Calculated properties

r2SCAN+rVV10 predicts that Mo3WTe2Se2S4 [No. 156] (T = 300 K) has a median mean free path of heat carriers of 170 nm, a thermal-conductivity-weighted median phonon group velocity of 2.8 km s⁻¹ and a median phonon lifetime (heat-carrying modes) of 39 ps.
r2SCAN predicts that HgAg2SiS4 [No. 31] has a stiffness coefficient c11 of 76.3 GPa, a stiffness coefficient c12 of 49.0 GPa, a stiffness coefficient c13 of 41.4 GPa, a stiffness coefficient c22 of 81.4 GPa, a stiffness coefficient c23 of 54.3 GPa and a stiffness coefficient c33 of 105 GPa.
r2SCAN gives dysprosium copper tin selenide (Dy3CuSnSe7) [No. 173] a root-mean-square displacement of dysprosium along the c axis at 298 K of 0.118 angstrom, a u_rms of Dy perpendicular to c at 298 K of 0.108 angstrom, a root-mean-square displacement of copper along the c axis at 298 K of 0.203 angstrom, a u_rms of Cu perpendicular to c at 298 K of 0.105 angstrom, a root-mean-square displacement of tin along the c axis at 298 K of 0.086 angstrom and a u_rms of Sn perpendicular to c at 298 K of 0.105 angstrom.
r2SCAN with spin–orbit coupling predicts that electrons in TiMo2Se4S2 [P3m1] (remark: The undoped crystal's own electrons and holes change the coefficient by 10 μV/K or more up to 10²¹ per cm³ at 300 K, up to 10²¹ at 600 K and up to 10²¹ at 900 K, and the second set's often at heavier doping and lower temperature too. Those values, of which some even have their sign reversed, hang on the overlap, and on giving electrons and holes the same relaxation time. r2SCAN can close a real gap. HSE06 gives these bands a gap of 0.05 eV) has a S (900 K, doping 1e+18 cm⁻³) of 42 uV/K, a S (900 K, doping 1e+19 cm⁻³) of 41 uV/K, a S (900 K, doping 1e+20 cm⁻³) of 34 uV/K and a S (900 K, doping 1e+21 cm⁻³) of -28 uV/K.
HSE06 with spin–orbit coupling predicts that electron carriers in CdC2O2N2H6I2 [No. 2] has a S (600 K, doping 1e+18 cm⁻³) of -686 uV/K, a S (600 K, doping 1e+19 cm⁻³) of -488 uV/K, a S (600 K, doping 1e+20 cm⁻³) of -291 uV/K and a S (600 K, doping 1e+21 cm⁻³) of -106 uV/K.
r2SCAN gives CuCo4AlSe8 [F-43m] (remark: signs depend on the cell's orientation) a piezo constant e14 of 0.08 C m⁻².
r2SCAN+rVV10 and r2SCAN predicts that BaCaMgSbAs [Cmc21] has a stiffness coefficient c44 of 24.2 GPa, a stiffness coefficient c55 of 24.4 GPa and a stiffness coefficient c66 of 35.1 GPa.
r2SCAN predicts that Co2Al5 intermetallic [No. 194] (T = 600 K) (remark: metallic, and in good metals electrons carry most of the heat; the lattice part leaves out scattering by electrons, so may be too high) has a lattice thermal conductivity of 3.8 W/mK, a κL (isotopically pure) of 3.8 W/mK, a phonon thermal conductivity for a grain size of 100 nm of 3.2 W/mK, a phonon thermal diffusivity Dph of 1.3 mm²/s, a volumetric heat capacity at constant volume of 2.96 MJ/(m³ K) and an anharmonic linewidth/frequency (heat-capacity-weighted, %) of 2.0.